Simulation summary

compound	symmetry	functional	lowest zone-center optical phonon frequency (negative if imaginary) [cm^-1]
Cs2KZrOCl5	I4mm	r2SCAN	-39.73